## CoFe$_{2}$(PO$_{4}$)$_{3}$ (space group R$\bar{3}$c)
r²SCAN+U results
oxygen 2p occupation number per atom: 5.1
mean energy of the filled oxygen 2p states measured from the valence band edge: -2.95 eV

## α-uranium disilicide
r2SCAN results
uranium 6d occupation number per atom: 2.9
DOS-weighted average of E − E$_{F}$ over occupied U 6d states: -3.37 eV
uranium 5f occupation number per atom: 3.0
DOS-weighted average of E − E$_{F}$ over occupied U 5f states: -0.69 eV
silicon 3p occupation number per atom: 2.6
DOS-weighted average of E − E$_{F}$ over occupied Si 3p states: -4.09 eV

## TiRuRhSb (space group I$\bar{4}$m2)
r2SCAN results
antimony 5s occupation number per atom: 1.4
DOS-weighted average of E − E$_{F}$ over occupied Sb 5s states: -11.41 eV
antimony 5p occupation number per atom: 3.4
DOS-weighted average of E − E$_{F}$ over occupied Sb 5p states: -5.24 eV

## La$_{2}$RhAgC (space group P4/mmm)
r2SCAN results
lanthanum 5d occupation number per atom: 2.1
DOS-weighted average of E − E$_{F}$ over occupied La 5d states: -2.27 eV
lanthanum 4f occupation number per atom: 0.2
DOS-weighted average of E − E$_{F}$ over occupied La 4f states: -2.06 eV
rhodium 4d occupation number per atom: 8.0
DOS-weighted average of E − E$_{F}$ over occupied Rh 4d states: -2.94 eV

## Sn$_{2}$Sb$_{2}$Se$_{5}$ (space group P$\bar{3}$m1)
r²SCAN+rVV10 results
tin 5s occupation number per atom: 1.9
mean energy of the filled tin 5s states measured from the valence band edge: -6.02 eV
tin 5p occupation number per atom: 1.8
antimony 5s occupation number per atom: 1.9
mean energy of the filled antimony 5s states measured from the valence band edge: -8.83 eV
antimony 5p occupation number per atom: 2.5

## Au$_{5}$Al (space group Cmmm)
r2SCAN results
gold 5d occupation number per atom: 9.7
DOS-weighted average of E − E$_{F}$ over occupied Au 5d states: -4.80 eV
aluminum 3p occupation number per atom: 2.4
DOS-weighted average of E − E$_{F}$ over occupied Al 3p states: -4.73 eV

## Ni2Pd5 (space group C2/c)
r2SCAN results
nickel 3d occupation number per atom: 8.6
DOS-weighted average of E − E$_{F}$ over occupied Ni 3d states: -2.36 eV
palladium 4d occupation number per atom: 9.3
DOS-weighted average of E − E$_{F}$ over occupied Pd 4d states: -2.77 eV

## CuAuZn$_{3}$ (space group Cmcm)
r2SCAN results
copper 3d occupation number per atom: 9.8
DOS-weighted average of E − E$_{F}$ over occupied Cu 3d states: -3.15 eV
gold 5d occupation number per atom: 9.8
DOS-weighted average of E − E$_{F}$ over occupied Au 5d states: -5.53 eV
zinc 3d occupation number per atom: 10
DOS-weighted average of E − E$_{F}$ over occupied Zn 3d states: -7.96 eV

## Ba$_{2}$AgBi$_{3}$ (space group Pmm2)
r²SCAN+rVV10 results
bismuth 6p occupation number per atom: 4.0
DOS-weighted average of E − E$_{F}$ over occupied Bi 6p states: -2.39 eV

## Fe$_{2}$Ni$_{6}$Ir (space group C2/m)
r2SCAN results
iron 3d occupation number per atom: 6.6
DOS-weighted average of E − E$_{F}$ over occupied Fe 3d states: -3.45 eV
nickel 3d occupation number per atom: 8.8
DOS-weighted average of E − E$_{F}$ over occupied Ni 3d states: -2.25 eV
iridium 5d occupation number per atom: 8.2
DOS-weighted average of E − E$_{F}$ over occupied Ir 5d states: -3.38 eV

## Mg2ZnN2 (space group I4/mmm)
r2SCAN results
zinc 3d occupation number per atom: 9.9
mean energy of the filled zinc 3d states measured from the valence band edge: -7.44 eV
nitrogen 2p occupation number per atom: 4.9
mean energy of the filled nitrogen 2p states measured from the valence band edge: -2.51 eV

## Y$_{2}$FeIr$_{3}$ (space group R$\bar{3}$m)
r2SCAN results
yttrium 4d occupation number per atom: 2.2
DOS-weighted average of E − E$_{F}$ over occupied Y 4d states: -2.78 eV
iron 3d occupation number per atom: 6.5
DOS-weighted average of E − E$_{F}$ over occupied Fe 3d states: -3.25 eV
iridium 5d occupation number per atom: 8.0
DOS-weighted average of E − E$_{F}$ over occupied Ir 5d states: -2.93 eV

## NiMn$_{2}$Se$_{4}$ (space group Fd$\bar{3}$m)
r2SCAN results
nickel 3d occupation number per atom: 8.7
DOS-weighted average of E − E$_{F}$ over occupied Ni 3d states: -2.21 eV
manganese 3d occupation number per atom: 5.3
DOS-weighted average of E − E$_{F}$ over occupied Mn 3d states: -3.57 eV
selenium 4p occupation number per atom: 4.7
DOS-weighted average of E − E$_{F}$ over occupied Se 4p states: -3.57 eV

## La$_{3}$CoIn (space group Pm$\bar{3}$m)
r2SCAN results
lanthanum 5d occupation number per atom: 2.2
DOS-weighted average of E − E$_{F}$ over occupied La 5d states: -1.70 eV
lanthanum 4f occupation number per atom: 0.2
DOS-weighted average of E − E$_{F}$ over occupied La 4f states: -1.39 eV
cobalt 3d occupation number per atom: 7.9
DOS-weighted average of E − E$_{F}$ over occupied Co 3d states: -2.28 eV

## Hf3Fe4Ge4 (space group Immm)
r2SCAN results
germanium 4p occupation number per atom: 3.2
DOS-weighted average of E − E$_{F}$ over occupied Ge 4p states: -3.75 eV

## Ba$_{2}$ScMoO$_{6}$ (space group I4/mmm)
r²SCAN+U results
oxygen 2p occupation number per atom: 5.0
mean energy of the filled oxygen 2p states measured from the valence band edge: -3.45 eV

## HfNbMoZn (space group P4mm)
r2SCAN results
hafnium 5d occupation number per atom: 3.2
DOS-weighted average of E − E$_{F}$ over occupied Hf 5d states: -1.94 eV
niobium 4d occupation number per atom: 4.4
DOS-weighted average of E − E$_{F}$ over occupied Nb 4d states: -1.99 eV
molybdenum 4d occupation number per atom: 5.4
DOS-weighted average of E − E$_{F}$ over occupied Mo 4d states: -1.92 eV

## SrCuScSe$_{3}$ (space group Pnma)
r2SCAN results
copper 3d occupation number per atom: 9.8
mean energy of the filled copper 3d states measured from the valence band edge: -2.23 eV
scandium 3d occupation number per atom: 1.7
selenium 4p occupation number per atom: 5.0
mean energy of the filled selenium 4p states measured from the valence band edge: -3.13 eV

## Mg$_{6}$Ir$_{2}$Au (space group P$\bar{3}$m1)
r2SCAN results
iridium 5d occupation number per atom: 8.8
DOS-weighted average of E − E$_{F}$ over occupied Ir 5d states: -2.29 eV
gold 5d occupation number per atom: 9.8
DOS-weighted average of E − E$_{F}$ over occupied Au 5d states: -5.52 eV

## K$_{3}$BiF$_{8}$ (space group C2/c)
r2SCAN results
fluorine 2p occupation number per atom: 5.6
mean energy of the filled fluorine 2p states measured from the valence band edge: -1.32 eV

## Rh$_{4}$CuGa$_{3}$ (space group R$\bar{3}$m)
r2SCAN results
rhodium 4d occupation number per atom: 8.4
DOS-weighted average of E − E$_{F}$ over occupied Rh 4d states: -2.60 eV
copper 3d occupation number per atom: 9.7
DOS-weighted average of E − E$_{F}$ over occupied Cu 3d states: -2.42 eV
gallium 4s occupation number per atom: 1.0
DOS-weighted average of E − E$_{F}$ over occupied Ga 4s states: -7.60 eV

## IrPtGe (space group F-43m)
r2SCAN results
germanium 4p occupation number per atom: 2.8
DOS-weighted average of E − E$_{F}$ over occupied Ge 4p states: -5.06 eV

## La2CuGa7 (space group P4mm)
r2SCAN results
lanthanum 5d occupation number per atom: 2.1
DOS-weighted average of E − E$_{F}$ over occupied La 5d states: -2.73 eV
lanthanum 4f occupation number per atom: 0.2
DOS-weighted average of E − E$_{F}$ over occupied La 4f states: -1.60 eV
copper 3d occupation number per atom: 9.7
DOS-weighted average of E − E$_{F}$ over occupied Cu 3d states: -3.59 eV

## La$_{2}$ScHfP$_{4}$ (space group P2/m)
r2SCAN results
lanthanum 5d occupation number per atom: 2.1
lanthanum 4f occupation number per atom: 0.2
DOS-weighted average of E − E$_{F}$ over occupied La 4f states: -2.13 eV
scandium 3d occupation number per atom: 1.7
DOS-weighted average of E − E$_{F}$ over occupied Sc 3d states: -2.66 eV
hafnium 5d occupation number per atom: 2.8

## LiV(SO$_{4}$)$_{2}$ (space group P1)
r²SCAN+U results
vanadium 3d occupation number per atom: 3.0
mean energy of the filled vanadium 3d states measured from the valence band edge: -2.30 eV
sulfur 3p occupation number per atom: 1.2
mean energy of the filled sulfur 3p states measured from the valence band edge: -7.58 eV
oxygen 2p occupation number per atom: 4.9
mean energy of the filled oxygen 2p states measured from the valence band edge: -4.32 eV

## Ba$_{3}$CdTi$_{2}$O$_{8}$ (space group P$\bar{3}$m1)
r2SCAN results
oxygen 2p occupation number per atom: 5.1
mean energy of the filled oxygen 2p states measured from the valence band edge: -1.21 eV

## Ti$_{6}$RhAl$_{2}$ (space group P$\bar{6}$2m)
r2SCAN results
titanium 3d occupation number per atom: 2.9
DOS-weighted average of E − E$_{F}$ over occupied Ti 3d states: -1.30 eV
rhodium 4d occupation number per atom: 8.3
DOS-weighted average of E − E$_{F}$ over occupied Rh 4d states: -3.49 eV
aluminum 3p occupation number per atom: 2.6
DOS-weighted average of E − E$_{F}$ over occupied Al 3p states: -2.33 eV

## samarium oxide iodide (space group P4/nmm)
r²SCAN+rVV10 results
samarium 5d occupation number per atom: 1.4
mean energy of the filled samarium 5d states measured from the valence band edge: -2.84 eV
oxygen 2p occupation number per atom: 4.8
mean energy of the filled oxygen 2p states measured from the valence band edge: -2.54 eV
iodine 5p occupation number per atom: 5.4
mean energy of the filled iodine 5p states measured from the valence band edge: -1.33 eV

## Ag2MgCr2O8 (space group Amm2)
r2SCAN results
silver 4d occupation number per atom: 9.8
mean energy of the filled silver 4d states measured from the valence band edge: -1.81 eV
chromium 3d occupation number per atom: 3.9
mean energy of the filled chromium 3d states measured from the valence band edge: -4.96 eV
oxygen 2p occupation number per atom: 4.8
mean energy of the filled oxygen 2p states measured from the valence band edge: -3.71 eV

## Ba2TiAs2 (space group Ibam)
r²SCAN+rVV10 results
barium 5p occupation number per atom: 6.0
DOS-weighted average of E − E$_{F}$ over occupied Ba 5p states: -14.51 eV
titanium 3d occupation number per atom: 3.0
DOS-weighted average of E − E$_{F}$ over occupied Ti 3d states: -2.02 eV
arsenic 4s occupation number per atom: 1.7
DOS-weighted average of E − E$_{F}$ over occupied As 4s states: -10.95 eV

## K$_{3}$CaIrO$_{6}$ (space group R$\bar{3}$c)
r2SCAN results
potassium 3p occupation number per atom: 6.0
DOS-weighted average of E − E$_{F}$ over occupied K 3p states: -12.28 eV
iridium 5d occupation number per atom: 5.8
DOS-weighted average of E − E$_{F}$ over occupied Ir 5d states: -5.63 eV
oxygen 2p occupation number per atom: 5.0
DOS-weighted average of E − E$_{F}$ over occupied O 2p states: -2.33 eV

## C$_{10}$H$_{14}$Cu$_{2}$N$_{4}$O$_{8}$ (space group P$\bar{1}$)
r²SCAN+rVV10 results
copper 3d occupation number per atom: 9.2
mean energy of the filled copper 3d states measured from the valence band edge: -2.08 eV
carbon 2p occupation number per atom: 2.5
mean energy of the filled carbon 2p states measured from the valence band edge: -5.32 eV
oxygen 2p occupation number per atom: 4.9
mean energy of the filled oxygen 2p states measured from the valence band edge: -3.88 eV